Computed values

[r2SCAN] Ca₂AuGa₃ (Cm), [001] axis strained by -2.4%, remaining dimensions unchanged: mean nearest-neighbor separation = 2.761 Å, d_min(Ga–first shell) = 2.605 Å, distance from gallium to the furthest atom in its first coordination sphere = 3.307 Å
[r2SCAN] MgHg₃ZnTe₅ (R3m), [112̄0] axis strained by +2.4%, remaining dimensions unchanged: mean nearest-neighbor separation = 2.788 Å, d_min(Hg–first shell) = 2.839 Å, distance from mercury to the furthest atom in its first coordination sphere = 2.866 Å
[r2SCAN] Sr2GeSe4 (Ama2), -2.25% biaxial strain in the (001) plane, other dimensions held: mean nearest-neighbor separation = 2.543 Å, d_min(Se–first shell) = 2.356 Å, distance from selenium to the furthest atom in its first coordination sphere = 2.373 Å
[PBEsol] V₃Zn (Pm3̄n), lattice fixed to that of V₃Au: mean nearest-neighbor separation = 2.475 Å, average nearest-neighbor distance at the 12-coordinate Zn site = 2.688 Å
[r2SCAN] SrZn₂F₆ (C2/m), ε_biax = +2.4% in the (001) plane, all other strains zero: mean nearest-neighbor separation = 2.065 Å, d_min(Zn–first shell) = 1.962 Å, distance from zinc to the furthest atom in its first coordination sphere = 2.113 Å
[r2SCAN] PoGa₂S₄ (I4/m), ε_biax = +3.6% in the (001) plane, all other strains zero: mean nearest-neighbor separation = 2.370 Å, d_min(S–first shell) = 2.301 Å, distance from sulfur to the furthest atom in its first coordination sphere = 2.301 Å
[HSE06] Cd₅STe₄ (I4̄), shear strain of +3.38% between the [001] and [110] directions: mean nearest-neighbor separation = 2.700 Å, d_min(Te–first shell) = 2.820 Å, distance from tellurium to the furthest atom in its first coordination sphere = 2.864 Å
[HSE06] GeS2 (Pnnm), on the lattice of PbS2: mean nearest-neighbor separation = 2.377 Å, average nearest-neighbor distance at the 6-coordinate Ge site = 2.988 Å
[HSE06] AgLiMgO2 (C2/m), on the lattice of KLiMgO2: mean nearest-neighbor separation = 2.012 Å, average nearest-neighbor distance at the 18-coordinate Ag site = 3.172 Å
[r2SCAN] LaZn₄In (Cmmm), lattice fixed to that of LaCu₄In: mean nearest-neighbor separation = 2.652 Å, mean radius of the first coordination shell around the zinc site = 2.714 Å
[r2SCAN] Ca4CuZn (P4/mmm), on the lattice of Ca4AuZn: mean nearest-neighbor separation = 3.131 Å, average nearest-neighbor distance at the 8-coordinate Cu site = 3.104 Å
[HSE06] K6Cu2IBr3 (C2), on the lattice of K6Au2IBr3: mean nearest-neighbor separation = 3.345 Å, average nearest-neighbor distance at the 6-coordinate Cu site = 3.439 Å
[r2SCAN] Cs4KCuO2Te (P4/mmm), on the lattice of Cs4KCuO2Se: mean nearest-neighbor separation = 2.632 Å, average nearest-neighbor distance at the 12-coordinate Te site = 3.945 Å
[r2SCAN] Ti3TaN (Pm-3m), on the lattice of Hf3TaN: mean nearest-neighbor separation = 2.399 Å, average nearest-neighbor distance at the 2-coordinate Ti site = 2.216 Å
[r2SCAN] GaAlB₂N₄ (Pm), ε_biax = +3% in the (010) plane, all other strains zero: mean nearest-neighbor separation = 1.697 Å, d_min(N–first shell) = 1.579 Å, distance from nitrogen to the furthest atom in its first coordination sphere = 1.701 Å
[r2SCAN] HfNbTi₂N₂ (Pm), lattice fixed to that of HfZrTi₂N₂: mean nearest-neighbor separation = 2.137 Å, average nearest-neighbor distance at the 3-coordinate Nb site = 2.231 Å
[r2SCAN+D3(BJ)] WVS3Se (P3m1), +1.5% biaxial strain in the (0001) plane, other dimensions held: mean nearest-neighbor separation = 2.414 Å, d_min(V–first shell) = 2.376 Å, distance from vanadium to the furthest atom in its first coordination sphere = 2.379 Å
[PBEsol] Y₂SnS (R3̄m), lattice fixed to that of Y₂GeS: mean nearest-neighbor separation = 2.774 Å, average nearest-neighbor distance at the 6-coordinate Sn site = 2.936 Å
[PBEsol] vanadium mononitride (VN) (I4/mmm), lattice fixed to that of FeN: mean nearest-neighbor separation = 2.003 Å, average nearest-neighbor distance at the 6-coordinate V site = 2.006 Å
[r2SCAN] CdSiN₂ (I4̄2d), ε_biax = -2.25% in the (001) plane, all other strains zero: mean nearest-neighbor separation = 1.854 Å, d_min(N–first shell) = 1.725 Å, distance from nitrogen to the furthest atom in its first coordination sphere = 1.725 Å
[r2SCAN] AgRhGeS₄ (Imma), lattice fixed to that of AgRhSnS₄: mean nearest-neighbor separation = 2.442 Å, average nearest-neighbor distance at the 6-coordinate Ge site = 2.498 Å
[r2SCAN] VRh (P2/m), +2% biaxial strain in the (001) plane, other dimensions held: mean nearest-neighbor separation = 2.548 Å, d_min(V–first shell) = 2.501 Å, distance from vanadium to the furthest atom in its first coordination sphere = 2.809 Å
[HSE06] Li₂MgBr₄ (Cmmm), shear strain of +1.5% between the [100] and [001] directions: mean nearest-neighbor separation = 2.685 Å, d_min(Li–first shell) = 2.730 Å, distance from lithium to the furthest atom in its first coordination sphere = 2.772 Å
[r2SCAN] Ag₂HgGeS₂Se₂ (Fmm2), lattice fixed to that of Ag₂HgSnS₂Se₂: mean nearest-neighbor separation = 2.434 Å, average nearest-neighbor distance at the 4-coordinate Ge site = 2.340 Å